amorphous oxide of In and Ga in the atomic ratio 1:2, O atom (bonded to 1 In and 2 Ga; 2.42 Å from the defect) at interstitial H (charge -1; as H on metal; nearest metals Ga at 1.6 Å, In at 2.5 Å, Ga at 2.7 Å, Ga at 2.8 Å and In at 3.5 Å) by LAK on r2SCAN geometries (remark: such values missed their lab check; a learned potential made the glass; usually not the lowest form at this charge; includes a lasting rearrangement of the glass) -> quadrupole coupling C_Q of ¹⁷O 6.21 MHz
amorphous indium gallium zinc oxide with an atomic ratio of In:Ga:Zn = 3:2:1, O atom (bonded to 1 In, 1 Ga and 2 Zn; 3.15 Å from the defect) at an O vacancy (charge 0; the missing O was bonded to 2 In, 1 Ga and 1 Zn; nearest metals Zn at 1.5 Å, Ga at 1.7 Å, In at 2.2 Å, In at 2.7 Å and In at 3.2 Å) by r²SCAN (remark: such values missed their lab check; a learned potential made the glass; the sign means little, as η is near 1) -> quadrupole coupling C_Q of ¹⁷O -1.41 MHz, field-gradient asymmetry η 0.92
amorphous In-Ga oxide (In:Ga = 2:1), O atom (bonded to 3 In and 1 Ga at 1.87 to 2.41 Å), defect-free, quenched sample 8 by HSE06 on r2SCAN geometries (remark: such values missed their lab check; a learned potential made the glass) -> quadrupole coupling C_Q of ¹⁷O 1.97 MHz
amorphous Ga2O3, O atom (bonded to 3 Ga; 3.13 Å from the defect) at an O vacancy holding one H (charge -1; as H on metal; the missing O was bonded to 3 Ga; nearest metals Ga at 1.4 Å, Ga at 1.5 Å, Ga at 2.6 Å, Ga at 2.8 Å and Ga at 3.4 Å) by r²SCAN (remark: such values missed their lab check; a learned potential made the glass; the structure isn't a minimum in HSE06; metals trap two of the electrons) -> quadrupole coupling C_Q of ¹⁷O 5.02 MHz, field-gradient asymmetry η 0.46
amorphous indium gallium zinc oxide with an atomic ratio of In:Ga:Zn = 2:1:2, O atom (bonded to 2 In and 2 Zn at 1.91 to 2.20 Å), pristine, quenched model 7 by r²SCAN (remark: such values missed their lab check; a learned potential made the glass) -> quadrupole coupling C_Q of ¹⁷O -2.19 MHz, field-gradient asymmetry η 0.34
amorphous In-Ga-Zn oxide (In:Ga:Zn = 1:3:6), O atom (bonded to 2 Ga and 1 Zn at 1.82 to 1.98 Å), defect-free, quenched sample 8 by HSE06 on r2SCAN geometries (remark: such values missed their lab check; a learned potential made the glass) -> quadrupole coupling C_Q of ¹⁷O 5.75 MHz
amorphous Ga-Zn oxide (Ga:Zn = 5:1), O atom (bonded to 3 Ga at 1.89 to 1.92 Å) (the lower in coupling of 2 such), defect-free, quenched sample 5 by HSE06 on r2SCAN geometries (remark: such values missed their lab check; a learned potential made the glass) -> quadrupole coupling C_Q of ¹⁷O 4.54 MHz
amorphous Ga-Zn oxide (Ga:Zn = 1:1), O atom (bonded to 1 Ga and 3 Zn; 3.43 Å from the defect) at interstitial H (charge -1; as H on metal; nearest metals Zn at 1.7 Å, Zn at 1.8 Å, Ga at 3.0 Å, Ga at 3.1 Å and Ga at 3.1 Å) by HSE06 on r2SCAN geometries (remark: such values missed their lab check; a learned potential made the glass; usually not the lowest form at this charge; the sign means little, as η is near 1) -> quadrupole coupling C_Q of ¹⁷O -4.21 MHz
In2O3 in the amorphous phase, O atom (bonded to 4 In at 2.11 to 2.33 Å), pristine, quenched model 6 by r²SCAN (remark: such values missed their lab check; a learned potential made the glass) -> quadrupole coupling C_Q of ¹⁷O 1.75 MHz, field-gradient asymmetry η 0.06
amorphous indium gallium zinc oxide with an atomic ratio of In:Ga:Zn = 1:2:1, O atom (bonded to 1 In and 2 Ga; 2.12 Å from the defect) at interstitial H (charge +1; as a hydroxyl; nearest metals Ga at 2.4 Å, Zn at 2.6 Å, Ga at 2.7 Å, Ga at 3.3 Å and In at 3.4 Å) by HSE06 on r2SCAN geometries (remark: such values missed their lab check; a learned potential made the glass; the sign means little, as η is near 1) -> quadrupole coupling C_Q of ¹⁷O -4.10 MHz
amorphous oxide of In and Ga in the atomic ratio 3:1, O atom (bonded to 4 In; 3.18 Å from the defect) at interstitial H (charge -1; as a hydroxyl; nearest metals In at 2.4 Å, In at 2.6 Å, In at 2.8 Å, In at 2.8 Å and In at 3.5 Å) by HSE06 on r2SCAN geometries (remark: such values missed their lab check; a learned potential made the glass; it may ionize in a larger cell; metals trap two of the electrons, and in HSE06 such forms are almost never as stable as charge +1; includes a lasting rearrangement of the glass; the sign means little, as η is near 1) -> quadrupole coupling C_Q of ¹⁷O -1.50 MHz
amorphous oxide of Ga and Zn in the atomic ratio 1:5, O atom (bonded to 1 Ga and 3 Zn at 1.83 to 2.14 Å), pristine, quenched model 7 by r²SCAN (remark: such values missed their lab check; a learned potential made the glass) -> quadrupole coupling C_Q of ¹⁷O 2.45 MHz, field-gradient asymmetry η 0.40
amorphous In-Zn oxide (In:Zn = 1:2), O atom (bonded to 1 In and 3 Zn; 2.83 Å from the defect) at interstitial H (charge -1; as a hydroxyl; nearest metals Zn at 2.2 Å, Zn at 2.2 Å, Zn at 2.6 Å, In at 2.7 Å and In at 2.9 Å) by r²SCAN (remark: such values missed their lab check; a learned potential made the glass; it may ionize in a larger cell; metals trap two of the electrons, and in HSE06 such forms are almost never as stable as charge +1) -> quadrupole coupling C_Q of ¹⁷O -0.88 MHz, field-gradient asymmetry η 0.66
amorphous indium gallium zinc oxide with an atomic ratio of In:Ga:Zn = 10:1:1, O atom (bonded to 4 In at 2.11 to 2.31 Å), pristine, quenched model 6 by r²SCAN (remark: such values missed their lab check; a learned potential made the glass) -> quadrupole coupling C_Q of ¹⁷O -2.07 MHz, field-gradient asymmetry η 0.55
amorphous Ga-Zn oxide (Ga:Zn = 1:2), O atom (bonded to 4 Zn; 3.12 Å from the defect) at an O vacancy holding one H (charge -1; as H on metal; the missing O was bonded to 4 Zn; nearest metals Zn at 1.8 Å, Zn at 1.8 Å, Zn at 2.0 Å, Zn at 2.2 Å and Ga at 3.1 Å) by LAK on r2SCAN geometries (remark: such values missed their lab check; a learned potential made the glass; it may ionize in a larger cell; metals trap two of the electrons, and in HSE06 such forms are almost never as stable as charge +1) -> quadrupole coupling C_Q of ¹⁷O 1.79 MHz
amorphous InGaZnO4 of low density (5.24 g/cm³), O atom (bonded to 2 In and 2 Zn; 3.36 Å from the defect) at an O vacancy with one H 3.7 Å away (charge -1; as H on metal; the missing O was bonded to 1 In and 2 Zn; the metals nearest to the vacant site are In at 1.7 Å, Zn at 1.8 Å, Zn at 1.9 Å, Zn at 2.5 Å and Zn at 3.2 Å) by LAK on r2SCAN geometries (remark: such values missed their lab check; a learned potential made the glass; metals trap two of the electrons, and in HSE06 such forms are almost never as stable as charge +1) -> quadrupole coupling C_Q of ¹⁷O 1.87 MHz
amorphous oxide of In and Ga in the atomic ratio 1:5, O atom (bonded to 2 In and 1 Ga; to 1 In and 2 Ga without the defect; 3.42 Å from the defect) at an O vacancy (charge 0; the missing O was bonded to 3 Ga; nearest metals Ga at 1.5 Å, Ga at 1.5 Å, Ga at 3.4 Å, Ga at 3.7 Å and Ga at 3.7 Å) by HSE06 on r2SCAN geometries (remark: such values missed their lab check; a learned potential made the glass; includes a lasting rearrangement of the glass; the sign means little, as η is near 1) -> quadrupole coupling C_Q of ¹⁷O -3.79 MHz
amorphous oxide of In and Zn in the atomic ratio 2:1, O atom (bonded to 2 In and 1 Zn; 3.88 Å from the defect) at interstitial H (charge -1; as a hydroxyl; nearest metals In at 2.4 Å, In at 2.6 Å, Zn at 2.7 Å, Zn at 2.7 Å and In at 2.8 Å) by HSE06 on r2SCAN geometries (remark: such values missed their lab check; a learned potential made the glass; it may ionize in a larger cell; metals trap two of the electrons, and in HSE06 such forms are almost never as stable as charge +1; the sign means little, as η is near 1) -> quadrupole coupling C_Q of ¹⁷O -4.33 MHz
amorphous In-Ga-Zn oxide (In:Ga:Zn = 1:4:1), O atom (bonded to 1 In and 2 Ga; 2.85 Å from the defect) at an O vacancy holding two H (charge 0; as two H on metals; the missing O was bonded to 1 In, 1 Ga and 1 Zn; nearest metals Ga at 1.7 Å, Zn at 2.1 Å, In at 2.3 Å, Ga at 3.3 Å and Ga at 3.7 Å) by HSE06 on r2SCAN geometries (remark: such values missed their lab check; a learned potential made the glass) -> quadrupole coupling C_Q of ¹⁷O 6.26 MHz
amorphous oxide of Ga and Zn in the atomic ratio 2:1, O atom (bonded to 3 Ga; 3.84 Å from the defect) at an O vacancy (charge 0; the missing O was bonded to 2 Ga and 1 Zn; nearest metals Ga at 1.4 Å, Ga at 1.7 Å, Zn at 2.1 Å, Ga at 3.5 Å and Ga at 3.8 Å) by HSE06 on r2SCAN geometries (remark: such values missed their lab check; a learned potential made the glass) -> quadrupole coupling C_Q of ¹⁷O 6.33 MHz
amorphous In-Zn oxide (In:Zn = 5:1), O atom (bonded to 2 In and 1 Zn; to 3 In and 1 Zn without the defect; 3.69 Å from the defect) at interstitial H (charge -1; as a hydroxyl; nearest metals Zn at 2.4 Å, Zn at 2.4 Å, Zn at 2.5 Å, In at 2.5 Å and In at 3.1 Å) by HSE06 on r2SCAN geometries (remark: such values missed their lab check; a learned potential made the glass; metals trap two of the electrons, and in HSE06 such forms are almost never as stable as charge +1; includes a lasting rearrangement of the glass) -> quadrupole coupling C_Q of ¹⁷O -5.53 MHz
amorphous oxide of In and Zn in the atomic ratio 1:3, O atom (bonded to 2 In and 2 Zn; 2.75 Å from the defect) at an O vacancy with one H 3.7 Å away (charge -1; as H on metal; the missing O was bonded to 4 Zn; the metals nearest to the vacant site are Zn at 1.3 Å, Zn at 1.7 Å, Zn at 1.7 Å, Zn at 2.8 Å and In at 3.3 Å) by r²SCAN (remark: such values missed their lab check; a learned potential made the glass; it may ionize in a larger cell; metals trap two of the electrons, and in HSE06 such forms are almost never as stable as charge +1; includes a lasting rearrangement of the glass) -> quadrupole coupling C_Q of ¹⁷O -1.87 MHz, field-gradient asymmetry η 0.57
amorphous indium gallium zinc oxide with an atomic ratio of In:Ga:Zn = 2:3:1, O atom (bonded to 1 Ga and 2 Zn; 2.69 Å from the defect) at interstitial H (charge +1; as a hydroxyl; nearest metals Ga at 2.3 Å, Zn at 2.5 Å, In at 2.6 Å, Ga at 3.0 Å and In at 3.2 Å) by LAK on r2SCAN geometries (remark: such values missed their lab check; a learned potential made the glass) -> quadrupole coupling C_Q of ¹⁷O 3.62 MHz
amorphous indium gallium zinc oxide with an atomic ratio of In:Ga:Zn = 1:1:4, O atom (bonded to 2 Ga and 2 Zn at 1.84 to 2.25 Å), pristine, quenched model 6 by r²SCAN (remark: such values missed their lab check; a learned potential made the glass) -> quadrupole coupling C_Q of ¹⁷O -3.85 MHz, field-gradient asymmetry η 0.67